Computed values

With r²SCAN, we obtain for L10 ZnPt (P4/mmm, tetragonal) (remark: not checked against measurements) a (ρ₀λ)_a, constant mean free path of 12.9 ×10⁻¹⁶ Ω m², a resistivity–mean free path product for transport along c, constant-λ approximation of 7.97 ×10⁻¹⁶ Ω m² and a direction-averaged ρ₀λ product (constant mean free path approximation) of 10.7 ×10⁻¹⁶ Ω m².
Calculations on hexagonal ReB2 (P63/mmc) with PBEsol (remark: not checked against measurements) yield a (ρ₀λ)_a, constant mean free path of 17.2 ×10⁻¹⁶ Ω m², a resistivity–mean free path product for transport along c, constant-λ approximation of 6.18 ×10⁻¹⁶ Ω m² and a direction-averaged ρ₀λ product (constant mean free path approximation) of 10.8 ×10⁻¹⁶ Ω m².
With LAK, we obtain for D03 Ni3Sb (at the r2SCAN equilibrium geometry) (remark: the lattice has imaginary phonons at 295 K in one or more functionals) a ρ₀λ product (constant mean free path approximation) of 6.79 ×10⁻¹⁶ Ω m².
Calculations on lead (Fm-3m, cubic) with HSE06 (remark: not checked against measurements; the lattice has imaginary phonons at 295 K in one or more functionals) yield a ρ₀λ product (constant mean free path approximation) of 8.14 ×10⁻¹⁶ Ω m².